Calculated properties

[DFT-r2SCAN] NbNi10Y in Pmmm: nearest neighbours (Ni–Ni) = 2.31 Å, nearest neighbours (Nb–Ni) = 2.61 Å, nearest neighbours (Y–Ni) = 2.79 Å
[DFT-r2SCAN] Ga2Ni4YZn in R-3m: nearest neighbours (Ni–Zn) = 2.31 Å, nearest neighbours (Ni–Ga) = 2.37 Å, nearest neighbours (Y–Ni) = 2.91 Å
[r2SCAN+rVV10] Ba4SbPCl2 in P2/m: nearest neighbours (Ba–P) = 3.20 Å, nearest neighbours (Ba–Cl) = 3.33 Å, nearest neighbours (Ba–Sb) = 3.34 Å
[r2SCAN+rVV10] Cs3Rb2NpS6 in C2/m: nearest neighbours (Np–S) = 2.51 Å, nearest neighbours (Rb–S) = 3.28 Å, nearest neighbours (Cs–S) = 3.37 Å
[DFT-r2SCAN] Zn2Ga9Al in P4/mmm: nearest neighbours (Zn–Zn) = 2.62 Å, nearest neighbours (Ga–Ga) = 2.67 Å, nearest neighbours (Zn–Al) = 2.71 Å
[r2SCAN+rVV10] Br12Ca3Cs4Li in Im-3m: nearest neighbours (Li–Br) = 2.73 Å, nearest neighbours (Ca–Br) = 2.79 Å, nearest neighbours (Cs–Br) = 3.95 Å
[r2SCAN+rVV10] BrHfI5Tl2 in I4mm: nearest neighbours (Hf–Br) = 2.56 Å, nearest neighbours (Hf–I) = 2.81 Å, nearest neighbours (Tl–I) = 3.63 Å
[r2SCAN+rVV10] C10H10Cu3N4O12 in P21/c: nearest neighbours (O–H) = 0.98 Å, nearest neighbours (C–H) = 1.08 Å, nearest neighbours (C–O) = 1.24 Å, nearest neighbours (N–N) = 1.32 Å, nearest neighbours (C–N) = 1.36 Å, nearest neighbours (Cu–O) = 1.93 Å
[DFT-r2SCAN] GeO2Y3 in Immm: nearest neighbours (Y–O) = 2.39 Å, nearest neighbours (Y–Ge) = 2.72 Å
[r2SCAN+U+rVV10] Ni(NH3)2C2O4 in C2/c: nearest neighbours (N–H) = 1.02 Å, nearest neighbours (C–O) = 1.25 Å, nearest neighbours (Ni–N) = 2.06 Å
[DFT-r2SCAN] Bi2Na2OSc2 in I4/mmm: nearest neighbours (Sc–O) = 2.22 Å, nearest neighbours (Na–O) = 2.93 Å, nearest neighbours (Sc–Bi) = 3.06 Å
[DFT-r2SCAN] In3Lu in Pm-3m: nearest neighbours (Lu–In) = 3.22 Å